Calculated properties

YNi3Co4O12 in Im-3 / r²SCAN+U / cell volume per atom: 9.0 Å³ per atom
TiVW14 in Cmmm, no. 65 / r²SCAN / cell volume per atom: 15.7 Å³ per atom
AmCr2F12 in P-1, no. 2 / r²SCAN+U+rVV10 / cell volume per atom: 12.9 Å³ per atom
AlGa2Sr8 in C2/m, no. 12 / r²SCAN / cell volume per atom: 38.9 Å³ per atom
AuRhSe3Sn in Cmcm, no. 63 / r²SCAN / cell volume per atom: 23.0 Å³ per atom
CsAg2PS4 in I222 / r²SCAN+rVV10 / cell volume per atom: 25.1 Å³ per atom
AlNi9Sn2 in P4/mmm, no. 123 / r²SCAN / cell volume per atom: 12.0 Å³ per atom
Bi5Sr5Zn2 in C2/m, no. 12 / r²SCAN+rVV10 / cell volume per atom: 32.8 Å³ per atom